HSE06 on r2SCAN geometries run on a-In–Ga–Zn–O with cation ratio In:Ga:Zn = 2:3:1, O atom (bonded to 1 In and 2 Ga; to 2 In and 1 Ga without the defect; 1.83 Å from the defect) at interstitial H (charge -1; as a hydroxyl; nearest metals Ga at 2.4 Å, Zn at 2.6 Å, In at 2.8 Å, Ga at 3.0 Å and Ga at 3.1 Å) (remark: such values missed their lab check; a learned potential made the glass; metals trap two of the electrons, and in HSE06 such forms are almost never as stable as charge +1; includes a lasting rearrangement of the glass) finished: ¹⁷O quadrupolar coupling constant C_Q = 3.32 MHz
LAK on r2SCAN geometries run on a-InGaZnO4 obtained at a quenching rate of 270 K ps⁻¹, O atom (bonded to 3 In and 1 Zn; 3.42 Å from the defect) at an O vacancy (charge +2; the missing O was bonded to 1 In and 2 Ga; nearest metals Ga at 2.0 Å, In at 2.1 Å, In at 2.8 Å, Ga at 3.0 Å and Ga at 3.1 Å) (remark: such values missed their lab check; a learned potential made the glass) finished: ¹⁷O quadrupolar coupling constant C_Q = -0.95 MHz
r2SCAN with semicore states run on amorphous In-Ga oxide (In:Ga = 1:5), O atom (bonded to 3 Ga at 1.82 to 1.97 Å) (the lower in coupling of 2 such), defect-free, quenched sample 7 (remark: such values missed their lab check; a learned potential made the glass; the sign means little, as η is near 1) finished: ¹⁷O quadrupolar coupling constant C_Q = -5.22 MHz
HSE06 on r2SCAN geometries run on amorphous In-Ga oxide (In:Ga = 1:2), O atom (bonded to 2 In and 2 Ga; 2.60 Å from the defect) at an O vacancy (charge 0; the missing O was bonded to 3 In and 1 Ga; nearest metals In at 1.7 Å, Ga at 2.1 Å, In at 2.3 Å, In at 2.4 Å and Ga at 3.0 Å) (remark: such values missed their lab check; a learned potential made the glass; the sign means little, as η is near 1) finished: ¹⁷O quadrupolar coupling constant C_Q = -2.21 MHz
r2SCAN run on amorphous In-Ga-Zn oxide (In:Ga:Zn = 3:1:1), O atom (bonded to 4 In; 3.89 Å from the defect) at an O vacancy (charge +2; the missing O was bonded to 4 In; nearest metals In at 2.2 Å, In at 2.4 Å, In at 2.5 Å, In at 2.8 Å and Zn at 3.3 Å) (remark: such values missed their lab check; a learned potential made the glass; includes a lasting rearrangement of the glass) finished: ¹⁷O quadrupolar coupling constant C_Q = -2.67 MHz, quadrupolar asymmetry parameter ηQ = 0.78
r2SCAN run on amorphous InZnO_x (In/Zn = 2/1), O atom (bonded to 3 In and 1 Zn; 3.05 Å from the defect) at an O vacancy holding one H (charge -1; as H on metal; the missing O was bonded to 3 In; nearest metals In at 1.7 Å, In at 1.9 Å, In at 2.2 Å, In at 3.3 Å and In at 3.7 Å) (remark: such values missed their lab check; a learned potential made the glass; it may ionize in a larger cell; metals trap two of the electrons, and in HSE06 such forms are almost never as stable as charge +1; the sign means little, as η is near 1) finished: ¹⁷O quadrupolar coupling constant C_Q = 0.99 MHz, quadrupolar asymmetry parameter ηQ = 0.90
HSE06 on r2SCAN geometries run on amorphous In-Ga-Zn oxide (In:Ga:Zn = 3:2:1), O atom (neighbours Ga at 1.97 Å (which has 5 O), In at 2.15 Å (6 O), Zn at 2.16 Å (4 O), Ga at 2.27 Å (5 O); 2.45 Å from the defect) at an O vacancy with one H 3.5 Å away (charge -1; as H on metal; the missing O was bonded to 1 Ga and 3 Zn; the metals nearest to the vacant site are Zn at 1.5 Å, Ga at 1.7 Å, Zn at 2.0 Å, In at 3.3 Å and Ga at 3.5 Å) (remark: such values missed their lab check; a learned potential made the glass; metals trap two of the electrons, and in HSE06 such forms are almost never as stable as charge +1) finished: ¹⁷O quadrupolar coupling constant C_Q = 2.69 MHz, quadrupolar asymmetry parameter ηQ = 0.60
r2SCAN run on amorphous Ga-Zn oxide (Ga:Zn = 5:1), O atom (bonded to 1 Ga and 2 Zn; 3.78 Å from the defect) at an O vacancy with one H 2.8 Å away (charge -1; as H on metal; the missing O was bonded to 3 Ga; the metals nearest to the vacant site are Ga at 1.5 Å, Ga at 1.6 Å, Ga at 2.3 Å, Ga at 2.9 Å and Ga at 3.1 Å) (remark: such values missed their lab check; a learned potential made the glass; metals trap two of the electrons) finished: ¹⁷O quadrupolar coupling constant C_Q = 5.01 MHz, quadrupolar asymmetry parameter ηQ = 0.59
HSE06 on r2SCAN geometries run on a-In–Ga–Zn–O with cation ratio In:Ga:Zn = 1:4:1, O atom (bonded to 2 Ga and 1 Zn; 3.52 Å from the defect) at an O vacancy (charge 0; the missing O was bonded to 3 Ga and 1 Zn; nearest metals Ga at 1.4 Å, Ga at 1.8 Å, Ga at 2.4 Å, Zn at 2.5 Å and Ga at 3.7 Å) (remark: such values missed their lab check; a learned potential made the glass) finished: ¹⁷O quadrupolar coupling constant C_Q = -5.21 MHz
r2SCAN run on amorphous In-Ga-Zn oxide (In:Ga:Zn = 1:3:6), O atom (bonded to 1 In and 2 Zn; to 1 In and 3 Zn without the defect; 1.85 Å from the defect) at an O vacancy (charge +2; the missing O was bonded to 2 Ga and 1 Zn; nearest metals Ga at 1.8 Å, Zn at 1.9 Å, Ga at 2.7 Å, In at 3.1 Å and Zn at 3.1 Å) (remark: such values missed their lab check; a learned potential made the glass) finished: ¹⁷O quadrupolar coupling constant C_Q = 4.37 MHz, quadrupolar asymmetry parameter ηQ = 0.64
LAK on r2SCAN geometries run on amorphous GaZnO_x (Ga/Zn = 1/1), O atom (of a hydroxyl; neighbours Zn at 2.05 Å (which has 4 O), Ga at 2.08 Å (5 O), Zn at 2.15 Å (4 O); H at 0.978 Å; 0.98 Å from the defect) at interstitial H (charge +1; as a hydroxyl; nearest metals Zn at 2.4 Å, Ga at 2.4 Å, Zn at 2.4 Å, Ga at 2.6 Å and Zn at 3.0 Å) (remark: such values missed their lab check; a learned potential made the glass) finished: ¹⁷O quadrupolar coupling constant C_Q = -5.99 MHz, quadrupolar asymmetry parameter ηQ = 0.29
r2SCAN with semicore states run on amorphous InZnO_x (In/Zn = 1/2), O atom (bonded to 2 In and 1 Zn at 1.96 to 2.14 Å), sample 4, generated by quenching, no defect introduced (remark: such values missed their lab check; a learned potential made the glass) finished: ¹⁷O quadrupolar coupling constant C_Q = 5.27 MHz
r2SCAN with semicore states run on amorphous GaZnO_x (Ga/Zn = 2/1), O atom (bonded to 2 Ga and 1 Zn at 1.82 to 1.98 Å) (the lower in coupling of 2 such), sample 3, generated by quenching, no defect introduced (remark: such values missed their lab check; a learned potential made the glass; the sign means little, as η is near 1) finished: ¹⁷O quadrupolar coupling constant C_Q = -4.19 MHz
LAK on r2SCAN geometries run on amorphous In-Ga oxide (In:Ga = 1:1), O atom (bonded to 1 In and 2 Ga at 1.82 to 2.15 Å), defect-free, quenched sample 5 (remark: such values missed their lab check; a learned potential made the glass) finished: ¹⁷O quadrupolar coupling constant C_Q = 4.72 MHz
LAK on r2SCAN geometries run on amorphous Ga2O3, O atom (bonded to 3 Ga; 3.50 Å from the defect) at interstitial H (charge -1; as a hydroxyl; nearest metals Ga at 2.4 Å, Ga at 2.5 Å, Ga at 2.7 Å, Ga at 2.9 Å and Ga at 3.2 Å) (remark: such values missed their lab check; a learned potential made the glass; metals trap two of the electrons; includes a lasting rearrangement of the glass) finished: ¹⁷O quadrupolar coupling constant C_Q = 5.44 MHz